DFT results

According to transition-state theory with Eckart tunneling on PW6B95-D3(BJ)//ωB97X-D3(BJ), the gas-phase conversion of MoCl5 to Mo(OOH)Cl4 via protonolysis by H2O2 with release of HCl (remark: the same calculation in ωB97M-V missed its lab check on rates) has a base-10 logarithm of the limiting high-pressure rate constant k_∞ in cm³ molecule⁻¹ s⁻¹ at 100 °C of -17.8, a base-10 logarithm of the limiting high-pressure rate constant k_∞ in cm³ molecule⁻¹ s⁻¹ at 200 °C of -17.2, a base-10 logarithm of the limiting high-pressure rate constant k_∞ in cm³ molecule⁻¹ s⁻¹ at 300 °C of -16.7 and a base-10 logarithm of the limiting high-pressure rate constant k_∞ in cm³ molecule⁻¹ s⁻¹ at 400 °C of -16.3.
According to r²SCAN + spin-orbit coupling, Hf3P2 (space group Pnma) (r2SCAN structure, axes b < c < a) has a v_F (Fermi-surface average) of 3.22 ×10⁵ m/s.
At the r2SCAN level, the H_i-N_O complex in monoclinic InGaZnO4 (space group P2/m) (cation-ordered structure, lowest-energy configuration for each charge state) (remark: not checked against measurements) shows an Ω_rel at q = 0 of 4.6 Å3, a formation energy sensitivity to equibiaxial tensile strain in the (001) plane for the defect with charge 0, ∂E_form/∂ε of 5 meV/% and a dE_f/dε (uniaxial stress ∥ [100], tensile ε > 0, q = 0) of 3 meV/%.
According to r²SCAN+rVV10, the etch step (*Ge)SiH3 → *GeH + SiH2(g) (SiH2 leaving; once the site has reacted with 2 H2) on dimerized Si0.5Ge0.5(100)-(2×1) with all dimer atoms singly capped by hydrogen (starting coordination of the Si site: 3 H at 1.48, 1.48, 1.49 Å + 1 Ge at 2.39 Å, scissile bonds 1.48 and 2.39 Å, A_cell = 1.22 nm²) (remark: may include the relief of strain in an etched pit; one random arrangement of the alloy) has a length of the newly formed Ge–H bond in the product of 1.53 Å.
At the LAK ΔSCF on r²SCAN geometries level, an O atom (neighbours Ga at 1.82 Å (which has 4 O), In at 2.13 Å (5 O), In at 2.34 Å (6 O); 3.25 Å from the defect) at an O vacancy holding two H (charge 0; as two H on metals; the missing O was bonded to 2 In and 1 Ga; nearest metals Ga at 1.9 Å, In at 2.1 Å, In at 2.2 Å, Ga at 3.6 Å and In at 3.7 Å) in amorphous In-Ga oxide (In:Ga = 1:1) (remark: not checked against measurements; a learned potential made the glass) shows a ΔBE(O 1s) relative to the O mean in the defect-free film of -0.34 eV.
At the r2SCAN level, wurtzite-structure AlN with 6.25% cation-site occupancy by silicon and 2.08% charge-compensating metal-site vacancies ((0001)-oriented film at +2% biaxial strain, single Al44Si3N48 special quasirandom structure) (remark: the same calculation in r2SCAN+rVV10 missed its lab check) shows an ordinary component of the high-frequency dielectric tensor, E ⊥ c of 4.25 and an ε_∞,∥ of 4.39.
According to optB88-vdW//rev-vdW-DF2, CH3C(CH)NCCH2 adsorbed on Si-terminated CoSi2(111) (remark: the same calculation in rev-vdW-DF2 missed its lab check) has a formation energy (gas-phase references: CH4, NH3, H2) of 5.35 eV.
At the r²SCAN + defect scattering theory level, Pb_W in cubic W (space group Im-3m) (remark: spin-orbit coupling would change it) shows a residual resistivity increase per at.% of defects, dilute limit of 10.5 μΩ cm per at.%.
According to r2SCAN, Co at the symmetric (11-22)[1-100] tilt GB in Ru (hcp) (replacing Ru, 1.06 solute atoms per nm²) (remark: the functionals differ on the solute's moment) has a local magnetic moment on the Co solute of 1.65 μ_B.
At the r²SCAN+rVV10 level, calcium-doped tetragonal Hf0.5Zr0.5O2 (space group P42/nmc) with Ca on 6.25% of its cation sites and compensating vacancies on 3.12% of its O sites (coherent with the (001) plane of the polar phase at +2% biaxial strain, in its own most stable orientation, one SQS supercell (Hf15Zr15Ca2O62)) (remark: this method missed its lab check; the tetragonal cell is distorted, and is tetragonal only on average) shows a mean static dielectric constant at fixed strain of 33.2, a zero-frequency out-of-plane permittivity, strain-clamped, with in-plane fourfold axis of 39.7, a smallest eigenvalue of the static ε_r tensor at zero strain change of 24.1, a second-largest principal static permittivity at constant strain of 31.6 and a highest principal static relative permittivity at constant strain of 44.0.
According to r2SCAN, Cl_O in a-Ga2O3 (charge +1, as a chloride ion, with Cl bonded to Ga at 2.35 Å, Ga at 2.46 Å) (remark: a learned potential made the glass) has a harmonic frequency of the defect's highest localized mode with the host clamped of 262 1/cm and a Bader partial charge on that chlorine of -0.66 e.
According to B3LYP-D4/C-PCM, the second transition state in the aqueous cleavage of the Si-N bond of Si(NH2)3-N(CH3)SiH3 (a cluster model of SiCN) by OH⁻ (3 further explicit waters, etchant at 1 mol/L, associative path; at this point: H transfer) has a distance between the central Si and the leaving N of 1.777 Å and an imaginary frequency magnitude of 1037 1/cm.
At the r²SCAN+rVV10 level, a freestanding (111)-oriented ZrO2 thin film 5 cation layers thick, cut from the ferroelectric orthorhombic Pca2_1 phase (P ∥ c, 4 × (O → NH) per face, 46 Å² cell) (remark: not checked against measurements) shows a d_1,2 (cation layers numbered from the P+ surface) of 2.913 Å, a d_2,3 (cation layers numbered from the P+ surface) of 2.987 Å, a d_3,4 (cation layers numbered from the P+ surface) of 2.983 Å and a d_4,5 (cation layers numbered from the P+ surface) of 2.877 Å.
At the B2GP-PLYP-D3(BJ)//ωB97X-D3(BJ) level, the ionizing collision of an electron with a free SiBrI molecule producing SiBr + I⁺ + 2e (remark: not checked against measurements) shows a thermochemical threshold E_th(0 K) of 13.16 eV.
According to TASK on r²SCAN geometries, InAs (F-43m) with C on 6.25% of the As sites (1.1×10²¹ cm⁻³) (periodic array of neutral dopants, at the undoped r2SCAN+rVV10 lattice, no spin-orbit coupling) (remark: the same calculation in HSE06 missed its lab check) has a calculated bandgap shift upon doping, measured between the host-like band edges of -0.192 eV.
According to optB88-vdW//rev-vdW-DF2, a (1 1 1) slab of orthorhombic ScSi (space group Cmcm) (outer planes as cut: Si/Si/Sc/Sc at depths of 0.0/1.7/1.9/2.5 Å, axes: 4.0 × 9.9 × 3.7 Å) (remark: not checked against measurements) has an electron work function of 5.14 eV.
At the detailed balance with unit sticking on RPBE//rev-vdW-DF2 level, MeCpH adsorbed on Ir(111) (MeCpH: 1-methylcyclopentadiene) (remark: the same calculation in rev-vdW-DF2 missed its lab check on binding energies) shows a log10 of the rate constant for desorption in s⁻¹ at 200 °C of 11.3, a log10 of the rate constant for desorption in s⁻¹ at 300 °C of 12.7 and a log10 of the rate constant for desorption in s⁻¹ at 400 °C of 13.6.
At the PBE0-D3(BJ)//ωB97X-D3(BJ) level, the gas-phase dissociation MoCl5(NMe3) → MoCl5 + NMe3 (remark: not checked against measurements) shows an energy required to break the bond at T = 0 K of 0.86 eV.
At the r²SCAN-D4//ωB97X-D3(BJ) level, the gas-phase monomerization of [AlH3]2 (remark: not checked against measurements) shows an energy required to break the bond at T = 0 K of 1.58 eV.
At the LDA level, polar orthorhombic (Pca21) ZrO2 with Lu on 3.12% of the cation sites and Nb on 3.12% of the cation sites (stress-free, one quasi-random Zr30LuNbO64 cell, single domain, axis 1 the long one and 3 along the polarization as counted from fluorite) (remark: not checked against measurements) shows a piezoelectric constant e33 of -1.76 C/m², a piezoelectric constant e31 of -1.29 C/m², a piezoelectric constant e32 of -1.71 C/m², a piezoelectric constant e15 of -0.19 C/m² and a piezoelectric constant e24 of 0.79 C/m².
At the r²SCAN+rVV10 level, La-doped anatase TiO2 with 2 La substituting for Ti and 1 oxygen vacancy per 8 formula units (lowest-energy config. found, stress σ = 0) (remark: this method missed its lab check; the rutile cell is probably only metastable; the rutile cell is partly reconstructed; the anatase cell is probably only metastable; the anatase cell is partly reconstructed; these methods wrongly put other TiO2 phases below rutile) shows a total energy referenced to the rutile polymorph of -125.0 meV per formula unit.
At the r2SCAN level, Al diffusion via vacancies in trigonal V2N (space group P-31m) (substituting for V, as a complex with a vacant V site) (remark: not checked against measurements) shows a vacancy–solute binding energy, positive for attraction of 0.14 eV.
At the r2SCAN level, an O atom (bonded to 2 In and 2 Zn at 1.94 to 2.25 Å) in amorphous In-Ga-Zn oxide (In:Ga:Zn = 2:1:3) (defect-free, quenched sample 1) (remark: such values missed their lab check; a learned potential made the glass) shows a nuclear quadrupole coupling constant C_Q of ¹⁷O of 2.66 MHz and an electric field gradient asymmetry parameter of 0.65.
According to r²SCAN with semicore states, an O atom (bonded to 1 In, 2 Ga and 1 Zn at 1.83 to 2.30 Å) in amorphous InGaZnO_x (In/Ga/Zn molar ratio 1/2/1) (sample 1, generated by quenching, no defect introduced) (remark: such values missed their lab check; a learned potential made the glass) has a nuclear quadrupole coupling constant C_Q of ¹⁷O of 2.28 MHz.
According to PBE0-D3(BJ)//ωB97X-D3(BJ), the gas-phase dissociative electron attachment e⁻ + SiCpMe3 → SiCpMe2 + CH3⁻ (remark: not checked against measurements) has a thermochemical threshold E_th(0 K) of 3.85 eV.
At the transition-state theory on optB88-vdW//r²SCAN+rVV10 level, the reaction O-[C4H12NSi]* + Hf(NMe2)4 → O-Hf(NMe2)3* + [C4H12NSi]NMe2 (Hf(NMe2)4 = tetrakis(dimethylamido)hafnium) at a full inhibitor layer of bis(dimethylamino)dimethylsilane (bound by SiMe2(NMe2)2 + H* → SiC4H12N* + C2H7N; 2.0 per nm²) on β-Si3N4(0001) with 6.0 OH/nm² and 6.0 NH/nm² (A = 1.50 nm², P = 10 Pa) (remark: not checked against measurements; from a constrained structure, not a true saddle; the final products' energy is unknown; the slab has a lower form; with estimated vibrations) shows a log10(net TOF / s⁻¹) at 150 °C, without competing reactions of -38.3, a log10(net TOF / s⁻¹) at 250 °C, without competing reactions of -31.5 and a log10(net TOF / s⁻¹) at 350 °C, without competing reactions of -26.9.
According to r²SCAN+rVV10//rev-vdW-DF2, SiOCH(CH3)2 adsorbed on C49 TiSi2(021) with Si termination (a < c < b setting) (remark: the same calculation in rev-vdW-DF2 missed its lab check) has an energy of formation from CH4(g), H2O(g), SiH4(g) and H2(g) of 0.65 eV.
At the TASK level, orthorhombic Ni3Sb (in the setting with a < b) (remark: not checked against measurements) shows an areal ballistic conductance for transport normal to the (001) plane of 0.859 ×10¹⁵ S/m², an areal ballistic conductance for transport normal to the (100) plane of 0.977 ×10¹⁵ S/m², an areal ballistic conductance for transport normal to the (010) plane of 0.751 ×10¹⁵ S/m², an areal ballistic conductance for transport normal to the (110) plane of 0.929 ×10¹⁵ S/m², an areal ballistic conductance for transport normal to the (101) plane of 0.961 ×10¹⁵ S/m² and an areal ballistic conductance for transport normal to the (011) plane of 0.801 ×10¹⁵ S/m².
According to PBEsol + a Boltzmann size-effect model, L1₂-ordered Pt3Ag (orientation-averaged, single crystal, diffuse surface scattering (p = 0)) (remark: not checked against measurements; its bulk resistivity comes from a calculation that missed its lab check) has an electrical resistivity as a 5 nm thin film at 295 K of 14.8 micro-ohm cm, an electrical resistivity as a 10 nm thin film at 295 K of 11.4 micro-ohm cm, an electrical resistivity as a 20 nm thin film at 295 K of 9.47 micro-ohm cm and an electrical resistivity as a 50 nm thin film at 295 K of 8.29 micro-ohm cm.
According to rev-vdW-DF2//r²SCAN+rVV10, the reaction [C6H5N]H* + Mo(NtBu)2(NMe2)2 → [C6H5N]Mo(NtBu)2(NMe2)* + HNMe2 (Mo(NtBu)2(NMe2)2 = bis(tert-butylimido)bis(dimethylamido)molybdenum) at a full inhibitor layer of aniline (bound by aniline → C6H6N* + ½ H2; 2.6 per nm²) on bare Mo(110) slab (in-plane cell area 1.54 nm²) (remark: not checked against measurements) has a final-state energy with products adsorbed, relative to reactants at infinite separation of 0.52 eV and a reaction energy including product desorption, relative to the separated reactants of -0.34 eV.
At the transition-state theory with Eckart tunneling on r²SCAN-D4//ωB97X-D3(BJ) level, the gas-phase reaction Hf(CH3)2Cp2 + cyclo[NHSiH2NHSiH2] → Hf(NHSiH2NHSiH2(cyclo[CHCHCHCHCH]))(CH3)2Cp (second reactant: a molecular model of a silazane ring of two Si; surface modeled: silicon nitride) (remark: not checked against measurements; another of the model's groups binds in the highest saddle, which may lie too low; a structure keeps a stray imaginary mode; part of the path wasn't followed, so the barrier may be higher) shows a base-10 logarithm of the limiting high-pressure rate constant k_∞ in cm³ molecule⁻¹ s⁻¹ at 100 °C of -27.9, a base-10 logarithm of the limiting high-pressure rate constant k_∞ in cm³ molecule⁻¹ s⁻¹ at 200 °C of -25.5, a base-10 logarithm of the limiting high-pressure rate constant k_∞ in cm³ molecule⁻¹ s⁻¹ at 300 °C of -23.9 and a base-10 logarithm of the limiting high-pressure rate constant k_∞ in cm³ molecule⁻¹ s⁻¹ at 400 °C of -22.7.
At the r2SCAN level, a Ga atom (neighbours O at 1.86, 1.86, 1.86 and 2.02 Å; nearest metal Zn at 2.75 Å; 1.96 Å from the defect) at an O vacancy (charge +1; the missing O was bonded to 3 Ga and 1 Zn; nearest metals Ga at 1.7 Å, Ga at 2.0 Å, Ga at 2.4 Å, Zn at 2.6 Å and Ga at 3.6 Å) in amorphous In-Ga-Zn oxide (In:Ga:Zn = 1:4:1) (remark: a learned potential made the glass; this form is never the stable one in HSE06) shows an atomic s spin population ρ_s in the PAW sphere of 0.016 electrons, a p spin population ρ_p inside the atom's PAW sphere of 0.024 electrons and a local d spin magnetization in the PAW sphere of 0.011 electrons.